Simulation summary

## titanium monosilicide [Pnma, orthorhombic], boron hopping between interstitial positions, along [010], the fastest diffusion direction
PBEsol + harmonic transition-state theory on rescaled r2SCAN geometries and vibrations results
remark: not checked against measurements; most of the impurity would be trapped at vacancies, so a measured diffusivity would be lower
log₁₀ D (D in m²/s) at 100 °C: -31.2
log₁₀ D (D in m²/s) at 400 °C: -20.2
log₁₀ D (D in m²/s) at 800 °C: -15.0
Arrhenius activation energy E_a of diffusion at 400 °C: 1.84 eV
log10 of the diffusion pre-exponential factor D_0 (m²/s) at 400 °C: -6.4

## A-type lanthanum oxide, V_{La}–Ge_{La} complex, lowest-energy configuration for each charge state
DFT-HSE06 results
remark: not checked against measurements
variation in defect formation energy with Fermi level at the top of the valence band, charge state -2, isotropic volume change of -1.5%: -22 meV
variation in defect formation energy with Fermi level at the top of the valence band, charge state -2, isotropic volume change of +1.5%: -17 meV
ΔE_form (-2% biaxial strain, (001) plane, q = -2, E_F at VBM): -541 meV
ΔE_form (+2% biaxial strain, (001) plane, q = -2, E_F at VBM): 6 meV
strain-induced shift in formation energy for the lowest-energy defect orientation, uniaxial stress along [100], -1% strain, q = -2, E_F = E_VBM: -104 meV
strain-induced shift in formation energy for the lowest-energy defect orientation, uniaxial stress along [100], +1% strain, q = -2, E_F = E_VBM: -30 meV

## reaction Mo(N(CH3)2)2(NH3)* → Mo(N(CH3)2)2* + NH3* on Mo/N-terminated β-Mo2N(001)
optB88-vdW//rev-vdW-DF2 results
remark: the same calculation in rev-vdW-DF2 missed its lab check
forward activation barrier from the adsorbed reactant: 1.11 eV

## B32 InLi, after r2SCAN structural relaxation
LAK results
remark: the lattice has imaginary phonons at 295 K in one or more functionals
ρλ at constant λ: 43.5 ×10⁻¹⁶ Ω m²

## bare Ru(0001), C atom (bonded to 3 H, and to 3 Ru of the surface) of intact adsorbed CH3, coverage 0.99 per nm²
RPBE ΔSCF on r2SCAN+rVV10 geometries results
remark: not checked against measurements
C 1s binding energy shift relative to C bonded to 4 H in gas-phase CH₄, with the work function of the adsorbate-free surface added: -1.80 eV

## amorphous ternary oxide containing indium and zinc in a mole ratio of 5 to 1, O atom (bonded to 4 In; 3.84 Å from the defect) at an O vacancy holding one H (charge +1; as H on metal; the missing O was bonded to 4 In; nearest metals In at 2.2 Å, In at 2.3 Å, In at 2.5 Å, In at 2.7 Å and Zn at 2.9 Å)
DFT-r2SCAN results
remark: not checked against measurements; a learned potential made the glass; without the cell's charged background, about 0.2 eV higher per unit of positive charge; with the core hole its sign may differ
O 1s XPS binding energy shift (initial-state approximation) referenced to the mean of all O sites in the defect-free film: 0.20 eV
O 1s BE shift (initial state only, same atom, defective minus pristine): 0.12 eV

## amorphous phase of In-Ga-Zn-O with 2:1:2 cation stoichiometry, mean spectrum of 8 random O atoms, melt-quench model no. 1, without defects, 1 eV smearing, energy calibration from the experimental ZnO peak position
LAK with a full core hole on r2SCAN geometries results
remark: such values missed their lab check; a learned potential made the glass
oxygen K-edge XAS onset (0.25 Mb cross-section threshold): 531.77 eV
centroid energy of the O K-edge absorption spectrum between 528 and 548 eV: 538.49 eV
photon energy hν of the single maximum in the O K-edge photoabsorption cross-section: 534.4 eV

## the gas-phase dissociative electron attachment e⁻ + TaF3Cl2 → TaF2Cl2⁻ + F
B2GP-PLYP-D3(BJ)//ωB97X-D3(BJ) results
remark: not checked against measurements
E_th (thermochemical, 0 K): 3.79 eV